We ran HSE06 on Pb4HfTiO8 (space group P-4b2) and found that its calculated least direct gap is 3.08 eV, its calculated band gap with spin-orbit coupling is 2.89 eV, its density is 8.16 g/cm³ and its energy above competing phases is 11 meV/atom.